Ta5Mo2 (001) (space group #12), 14.3 Å slab
functional: HSE06 hybrid DFT
workfunction: 3.71 eV

MgHOF (space group #62)
functional: HSE06 hybrid DFT
theoretical largest energy gap near the Fermi level: 6.839 eV
theoretical energy of the lowest unoccupied state relative to the highest occupied state: 6.839 eV

Fr2TaOCl5 (100) (space group #107), 14.2 Å slab
functional: HISS
conduction band minimum below the vacuum level: 3.39 eV

Au6AgIn3 (001) (space group #11), 10.1 Å slab
functional: MS0
workfunction: 4.33 eV

Zr3RhNi2Ga3 (space group #189)
functional: DFT (PBEsol)
V/N: 15.7 Å3/atom

Ca2RhF8 (space group C2/m)
functional: HSE06 hybrid DFT
maximum local spin moment: 0.652 Bohr magnetons

alpha-SrSiO3, Lu_Sr (site 2 of 2), sublattice concentration 1/6
functional: HSE06 hybrid DFT
remark: doubtful: it includes the strain energy of another functional's geometry
energy of substitution: 2.44 eV

Ta4NbMoC3 (space group P3m1), neutral Ta vacancy (site 1 of 4), 36-atom cell, from the pure elements
functional: HSE06 hybrid DFT
remark: doubtful: it includes the strain energy of another functional's geometry
formation energy E_f: 5.70 eV

BaPd2Au (10-10) (space group #166), 8.0 Å slab
functional: HSE06 hybrid DFT
theoretical band-gap energy: 0.00 eV

Ag2CuSbSe4 (space group I-42m), (100) surface, 14.3 Å film
functional: r2SCAN+SOC
remark: doubtful: it includes the strain energy of another functional's geometry
specific surface energy: 0.47 J m-2

Ag4SSe (space group #99), Hg_Ag, sublattice concentration 1/16
functional: r2SCAN meta-GGA
theoretical energy of the lowest unoccupied state relative to the highest occupied state: 0.000 eV

MgIr4 (space group I4/m), (110) surface, 4.3 Å film
functional: HSE06 hybrid DFT
theoretical band-gap energy: 0.00 eV

Ag, Pb_Ag, sublattice concentration 1/27
functional: r2SCAN+SOC
remark: doubtful
energy of substitution: 0.36 eV

In3Ga5P7As (space group #8)
functional: DFT (PBEsol)
remark: doubtful: it relaxed to a cell whose proportions differ from the given one's by over 8%
theoretical largest energy gap near the Fermi level: 0.884 eV
theoretical energy of the lowest unoccupied state relative to the highest occupied state: 0.884 eV

NiAgAl3 (space group #160), neutral Ni_Al (next to 3 Ni), 35-atom supercell, elemental reference states
functional: HSE06 hybrid DFT
remark: doubtful: it includes the strain energy of another functional's geometry
formation energy E_f: -0.04 eV

Hf3ZrS2Se6, neutral Hf vacancy (site 1 of 3) in a sheet, 36-atom cell, from the pure elements
functional: DFT (PBEsol)
remark: doubtful: the cell, or its vacuum, may be too small for this result
formation energy E_f: 7.17 eV

La2Sc2BiSb (space group #107)
functional: DFT (PBEsol)
elastic modulus C33: 120.9 GPa
elastic modulus C44: 23.74 GPa
Voigt-Reuss-Hill Poisson ratio ν_VRH: 0.295
longitudinal sound velocity vl (polycrystalline): 3.950 km/s
speed of sound (shear waves, polycrystal): 2.130 km/s
elastic Debye temperature θD: 232.3 K

La3Zn2 (101) (space group #139), 3.7 Å slab
functional: DFT (PBEsol)
specific surface energy: 1.01 J m-2

V3Mn (110) (space group #225), 4.1 Å slab
functional: BLYP
remark: doubtful: it includes the strain energy of another functional's geometry
specific surface energy: 2.21 J m-2

ScPt4Au (space group F-43m)
functional: MACE-MPA-0 (machine-learned potential)
E_form: -0.57 eV per atom

Ag3AsO4 (space group #218), Ti_As, sublattice concentration 1/4
functional: MS-PBEl
electronic density of states near the Fermi level (within about 0.4 eV): 0.406 states/eV per atom

TaWS3Se, Cl substituting for S (site 1 of 3) in a sheet, 1 in 18
functional: r2SCAN+SOC
electronic density of states near the Fermi level (within about 0.4 eV): 0.310 states/eV per atom

hexagonal WSi2
functional: r2SCAN meta-GGA
E_form: -0.23 eV per atom
measured: WSi2 (C11 tetragonal, I4/mmm): formation enthalpy = -22 kcal/mol

InAl5P2As4 (space group Pm), neutral As vacancy (site 2 of 4), 24-atom cell, from the pure elements
functional: r2SCAN meta-GGA
formation energy E_f: 3.02 eV